Task: estimate the r²SCAN result for N replacing O, plus added F, near the interface of an amorphous SiO2 layer on amorphous InGaZnO4 (a-InGaZnO4 side of interface 1, d = 6.5 Å) (remark: one site in one model; the glass itself may hold the carrier; includes a wider rearrangement of the stack; an unsure charge correction; the same calculation in HSE06 missed its lab check).
Answer: transition level above valence band of amorphous InGaZnO4 (+4/+3) 1.19 eV